DFT results

a mean-field microkinetic model on RPBE//rev-vdW-DF2 (worse than guessing on published processes) predicts that thermal ALD of Mo on Mo(321) using Mo(C$_6$H$_6$)$_2$ and NH$_3$ (doses: 10 Pa for 2 s then 100 Pa for 10 s, with 5 s purges) (remark: this model missed its lab check; every site acts as a step edge in the model; the precursor already loosens a ligand as it lands; the model has no sink for the precursor's carbon, so any that stays limits growth; saturation is unsure, as dense layers rebuild the surface; no growth of Mo, with solid C favoured; that may be false, as this functional puts deposition too far uphill) has a net Mo GPC at 300 °C of 0.00 atoms/nm² and a net Mo GPC at 400 °C of 0.00 atoms/nm².